crystal; system; theory; remark; core-level N 1s binding energy (from the vacuum level of the adsorbate-free surface, calibrated to one measured line) [eV]
bare non-crystalline InGaZnO4; "N atom (in C10H30N5Ta; bonded to 2 C and Ta; one of 3 alike) of reacted Ta(NMe2)5 (split into C8H24N4Ta (on Ga and O) and C2H6N (on Ga)), areal coverage of 0.86 per square nanometer"; PBEsol ΔSCF on r2SCAN+rVV10 geometries; "its lab check passed, but had no case like this; one small patch, and a learned potential made the glass; other products may be lower"; 403.93